DFT results

When the aqueous cleavage of the Si-O bond of Si(CH2Cl)(OH)2-OSiH3 (a cluster model of a low-k film or a silane's monolayer) by HF (plus 3 explicit H2O, etchant conc. 1 M, proceeding associatively) is calculated with B3LYP-D4/C-PCM (remark: this method missed its lab check), the Gibbs free energy increase at 25 °C between the two points that define the ωB97M-V barrier is 64.0 kJ/mol. We ran HSE06 on r2SCAN geometries on a Zn atom (bonded to 4 O at 1.88 to 2.08 Å) (the lower in coupling of 2 such) in amorphous In-Zn-O with In:Zn = 1:5 (pristine, quenched model 1) (remark: such values missed their lab check; a learned potential made the glass) and found that its ⁶⁷Zn NMR quadrupolar coupling parameter C_Q is -31.6 MHz.